When Ce-substituted Pca2₁ ZrO2, 6.25% of cation sites (one Zr30Ce2O64 quasi-random supercell as a single-domain (111) film, equibiaxial strain of +3%, Voigt axes set with 1 on the long axis and 3 on the polarization vector counted from the fluorite structure) is calculated with r2SCAN+rVV10 (remark: not checked against measurements), the piezoelectric strain coefficient d33,f of a clamped thin film, normal to the film plane is 1.75 pm/V.
We ran PBEsol ΔSCF on r2SCAN+rVV10 geometries on a Si atom (in ClSi; bonded to Cl, and to 3 Ir of the surface) of reacted SiCl2 (split into ClSi (on Ir) and Cl (on Ir)) on adsorbate-free Ir (111) facet (adsorption density 0.98 nm⁻²) (remark: not checked against measurements; other products may be lower) and found that its shift in Si 2p3/2 core ionisation energy (binding energy plus adsorbate-free surface work function) relative to silicon attached to 2 Cl in SiCl2 gas is -3.67 eV.
We ran RPBE//r2SCAN+rVV10 on the reaction La(CH3COO)2* + F* + CH3COOH(g) → La(CH3COO)3* + HF(g) at a top La atom (originally bonded to 9 F) on (0001) surface of LaF3 (surface area of 1.33 nm² per cell) (remark: not checked against measurements) and found that its ΔE_rxn for the ligand-uptake step is 0.21 eV.
We ran ωB97M-V/SMD//B3LYP-D4 on the oxidative attack of Br2 on the Si–Si bond of Si(SiH3)F2–SiH3 (a cluster representing silicon) in water (concerted oxidation with 3 additional explicit waters, etchant concentration 1 mol L⁻¹) (remark: this method missed its lab check) and found that its electronic energy of the reactant complex relative to the isolated reactants is -43.2 kJ mol⁻¹, its electronic energy of the transition state relative to the separated reactants (Si-O forms, Si-Br forms, Si-Si breaks, Br-Br breaks and H transfer) is 14.1 kJ/mol and its electronic energy of the exit-channel complex relative to the separated-reactant asymptote is -404.6 kJ mol⁻¹.
When a H–H defect pair (H_{i}–H_{i}) in rhombohedral lanthanum aluminium oxide (lowest formation energy configuration for each q) is calculated with DD-r2SCAN (remark: rough, as the host's stress is far from linear; not checked against measurements), the defect relaxation volume for q = 0 is 7.8 Å3, the formation energy sensitivity to equibiaxial tensile strain in the (001) plane for the defect with charge 0, ∂E_form/∂ε is -97 meV/%, the strain derivative of the defect formation energy for uniaxial stress along [100] (tensile strain positive), charge state 0, minimum over defect orientations is -74 meV/% and the dE_f/dε for uniaxial stress ∥ [100] (ε > 0 in tension, q = 0, max. over orientations) is 22 meV/%.
We ran ωB97X-D3(BJ) on gaseous Sn(OH)4⁺ (doublet, cation of: tetrahydroxotin) and found that its shortest center-to-ligand Sn-O distance is 1.893 angstrom, its longest Sn–O distance from the central atom to a ligand is 2.005 angstrom, its minimum bond angle θ(O–Sn–O) is 68 deg and its widest angle at tin between two Sn–O bonds is 131 deg.
When the zinc–barium neutral-atom pair in isolation (interaction energy as a fraction of the bare internuclear repulsion, lowest state identified) is calculated with scalar-relativistic r2SCAN (remark: not checked against measurements), the Coulomb screening factor for atoms 2.2 Å apart is 0.000198, the Coulomb screening factor for atoms 2.4 Å apart is 0.000113, the Coulomb screening factor for atoms 2.6 Å apart is 6.19e-05, the Coulomb screening factor for atoms 2.8 Å apart is 2.23e-05, the Coulomb screening factor for atoms 3 Å apart is 2.41e-06 and the Coulomb screening factor for atoms 3.25 Å apart is -3.41e-06.
We ran DFT (r2SCAN) on an O atom (bonded to 2 In and 2 Zn; 3.20 Å from the defect) at an O vacancy (charge +2; the missing O was bonded to 2 In and 2 Zn; nearest metals In at 2.2 Å, Zn at 2.3 Å, Zn at 2.4 Å, In at 2.5 Å and In at 3.4 Å) in a-InGaZnO (In:Ga:Zn = 4:2:3) (remark: not checked against measurements; a learned potential made the glass; without the cell's charged background, about 0.2 eV higher per unit of positive charge; with the core hole its sign may differ) and found that its ΔEB(O 1s, initial state) with respect to the pristine-film O average is -0.07 eV and its initial-state oxygen 1s core-electron binding energy minus that of the same atom without the defect is 0.19 eV.
We ran harmonic transition-state theory on optB88-vdW//rev-vdW-DF2 on the reaction Al(C2H5)3* → Al(C2H5)2* + C2H5* on Al/Ni-terminated NiAl(110) precovered with 4.3 CO per nm² (0.94 nm² cell) (remark: the same calculation in rev-vdW-DF2 missed its lab check on clean surfaces' barriers; may be too fast, as any rise to the separated fragments isn't counted) and found that its log10 of the probability of reaction per impinging gas molecule at 300 °C, provided the layer does not block it is 0.0.
When Mg-doped Pbcn HfO2 (3.12 cat.% Mg) with compensating O vacancies on 1.56% of O sites (εxx = εyy = -2% referred to the polar phase's (001) plane, this phase's own lowest-energy orientation, one SQS realization, Hf31MgO63) is calculated with DFT (PBEsol) (remark: not checked against measurements), the energy relative to the polar o-phase (Pca2_1) film is 43.1 meV per formula unit.
We ran DFT (r2SCAN) on orthorhombic Pd2As (Cmc21) (DFT-r2SCAN optimised structure, a0 < c0 < b0) and found that its ρλ along the a axis at constant λ is 25.3 ×10⁻¹⁶ Ω m², its resistivity–mean free path product for transport along b, constant-λ approximation is 24.7 ×10⁻¹⁶ Ω m², its product of bulk resistivity and electron mean free path for current along c, with constant mean free path is 26.3 ×10⁻¹⁶ Ω m² and its constant-mean-free-path ρλ (harmonic mean over the three principal axes) is 25.4 ×10⁻¹⁶ Ω m².
When CH3O adsorbed on Ni/Si-terminated NiSi(010) (axes b < a < c) is calculated with rev-vdW-DF2, the net charge of the adsorbed species by Bader analysis is -0.82 e, the work function change upon adsorption at one adsorbate per 1.16 nm² is -0.31 eV and the upper end of the adsorbate's harmonic vibrational spectrum is 3022 1/cm.
When the gas-phase dissociative ionization e⁻ + ZnEt(nPr) → Zn(nPr)⁺ + C2H5 + 2 e⁻ is calculated with r2SCAN-D4//ωB97X-D3(BJ) (remark: not checked against measurements), the reaction threshold energy from thermochemistry at 0 K is 9.51 eV.
When the first intermediate in the aqueous cleavage of the Si-N bond of Si(NH2)2(OH)-NH2 (a cluster model of silicon nitride) by acid hydrolysis with H3O⁺ (3 further explicit waters, etchant at 1 mol/L, associative path; at this point: adduct) is calculated with B3LYP-D4/C-PCM (remark: a structure keeps a stray imaginary mode), the Si-N bond distance (bond to the leaving group) is 1.960 angstrom.
When the Al–vacancy pair moving on the In sublattice in indium monophosphide (InP) (path: the lowest for long-range travel, charge -3) is calculated with hybrid DFT (HSE06) (remark: the same calculation in r2SCAN missed its lab check), the migration volume ΔVm = ∂Em/∂P is -3.8 Å3, the dE_m/dε for in-plane biaxial strain, (001) plane (ε > 0 in tension, min. over orientations) is -40 meV/%, the strain derivative of the migration barrier for biaxial strain in the (001) plane (tensile positive), maximum over orientations is 126 meV/%, the lower limit over orientations of the slope of hopping barrier versus tensile strain, uniaxial loading along [110] is -21 meV/% and the largest (most positive) strain coefficient of the migration energy among orientations, under uniaxial tension along [110] is 71 meV/%.
When gaseous GeH2Cl (name: chlorogermyl radical) is calculated with ωB97M-V//ωB97X-D3(BJ), the contribution of germanium 4p atomic orbitals to the molecular orbital that loses an electron on vertical ionization is 57 %, the contribution of chlorine 3p atomic orbitals to the molecular orbital that loses an electron on vertical ionization is 15 %, the contribution of germanium 4s atomic orbitals to the molecular orbital that loses an electron on vertical ionization is 13 %, the contribution of hydrogen 1s atomic orbitals to the molecular orbital that loses an electron on vertical ionization is 11 %, the contribution from outside the free atoms' occupied shells to the orbital emptied by vertical ionisation is 4 % and the hole-orbital RMS radius (vertical ionisation) is 1.7 angstrom.